Computed values

compound & system & theory & remark & result \\
\hline
a-TiO2 with a surface OH coverage of 4.1 per nm² & reaction C4H9S* → C4H8 + S* + H* at a full inhibitor layer of butanethiol (bound by BuSH + OH* → C4H9S* + H2O; 2.7 per nm²), 1.46 nm² cell & r²SCAN+rVV10 & this method missed its lab check on layers' densities and losses; one patch of a glass that a learned potential made & energy barrier to reaction 2.14 eV \\
clean Re(0001) & etch step HCl(g) → Cl (on 3 Re) + H (on 3 Re) (HCl breaking its H-Cl bond), 1.05 nm² cell & rev-vdW-DF2//r²SCAN+rVV10 & not checked against measurements; the saddle may be that of another motion & ΔE‡ relative to the adsorbed state 0.01 eV; energy of the transition state relative to the isolated reactants -0.30 eV; Ea,rev 1.97 eV; highest overall barrier between any state and a later state on the energy profile 0.01 eV \\
chlorinated monoclinic HfO2(-111), with 9.2 Cl per nm² & ligand transfer Cl* + Hacac → acac* + HCl, which hands acac to a top Hf atom (originally bonded to 4 O and 3 Cl), 1.31 nm² cell & HSE06-D3(BJ)//r²SCAN+rVV10 & r2SCAN+rVV10 missed its lab check on barriers; a higher saddle may lie on the way; a lower path may exist; includes the strain of a crowded layer & ΔE‡ relative to the adsorbed state 1.39 eV; energy of the transition state relative to the isolated reactants 0.78 eV; overall barrier height with desorption, max(Ej − Ei) for state j after state i 1.39 eV \\
dimerized Si(100)-(2×1) with one terminal Si-H bond per dimer atom & etch step (*O)(*Si)(*SiH)SiH + HCl(g) → (*Si)(*SiH)SiHCl + *OH (HCl breaking the Si-O back bond; O inserted in one of its back bonds), 1.18 nm² cell & HSE06-D3(BJ)//r²SCAN+rVV10 with a ωB97M-V cluster correction & r2SCAN+rVV10 missed its lab check on barriers & intrinsic activation barrier (referenced to the adsorbed reactants) 1.06 eV; E(TS) − E(separated reactants) 0.76 eV; activation energy of the reverse reaction 0.24 eV; overall barrier height (largest energy of any state relative to any preceding state) 1.06 eV \\